Calculated properties

## Sr₂TeCl₂ in P-3m1
HLE16 results
remark: doubtful
hole mass (harmonic mean over directions): 1.277 m_e

## Ti₃SiC in Pm-3m
SevenNet-l3i5 (machine-learned potential) results
volume: 14 Å³ per atom

## β-lead dioxide in P4₂/mnm, +0.5% biaxial strain in the (110) plane
r2SCAN meta-GGA results
lattice constant a: 5.001 Å
lattice constant c: 3.430 Å
density: 9.262 g/cm³
mean distance to the nearest neighbour: 2.175 Å
shortest distance from O to its first shell of neighbours: 2.168 Å
longest distance from O to its first shell of neighbours: 2.193 Å
observed: unstrained PbO2 (P42/mnm): density = 9.38 g/cm³ (given as specific gravity); unstrained PbO2 (β, rutile structure, P42/mnm): a = 4.961, c = 3.385 Å (powder diffraction)

## Sr₅Se₄Te in I4/m
SOGGA results
bulk modulus: 43 GPa